Ni₂In₃ [P3̄m1, No. 164], yttrium substituting for indium (Y_In) (6-fold site), 11.1% Y-doped | WC | DOS near E_F (about ±0.4 eV) 0.374 states/eV per atom
US₂O₉ [P1̄, No. 2], nitrogen substituting for oxygen (N_O) (site 1 of 9), site fraction 1/18 | GGA-PBEsol | lattice constant a 6.611 Å | b 6.918 Å | lattice parameter c 8.147 Å | average distance from the dopant site to its nearest neighbor 1.526 Å | per-atom volume change ΔV/V_0 1.260 %
B8C4SeS3 [C2] | MACE-MPA-0 (machine-learned potential) | S-wave velocity of the polycrystalline material 6.034 km s⁻¹ | Θ_D (elastic) 941.0 K
HfTe₅ [Cm, No. 8], two-dimensional crystal, 1-layer-thick film | HSE06+D3 | E_vac − E_CBM 4.21 eV